Simulation summary

| formula | space group | theory | heat of formation [eV/atom] |
|---|---|---|---|
| Ti5CN4 | P-6m2 | DFT-PBEsol | -1.29 |
| cubic Ba2TiSnSe6 | No. 225 | MACE-MPA-0 (machine-learned potential) | -1.12 |
| trigonal PbCdSe2 | No. 156 | r2SCAN+rVV10 | -0.59 |
| tetragonal BaCu2GaGe | No. 119 | PET-MAD-S 1.6 (machine-learned potential) | -0.25 |
| Ta3MoAs4 | C2 | r2SCAN+SOC | -0.52 |
| hexagonal ScHBr2 | No. 194 | rVV10 | -1.55 |
| HfTaB4 | P6/mmm | DFT-PBEsol | -0.91 |
| hexagonal Ti5C2N3 | No. 187 | DFT-r2SCAN | -1.07 |